Calculated properties

Compound & Symmetry & System & Functional & Result \\
\hline
PbLa2TiO6 & R-3 & - & r2SCAN & ΔEf -3.0 eV per atom \\
tetragonal Sc2Te & I4/mmm & -1.5% (001) biaxial strain & PET-OMat-S (machine-learned potential) & average volume per atom 22 A^3/atom \\
Ag3TeSe3Br & R3m & - & PBEsol & average volume per atom 27 A^3/atom \\
rhombohedral C5Nb2Si2Zr & R3m & - & LDA & N(E) within ~0.2 eV of EF 0.389 states/eV per atom \\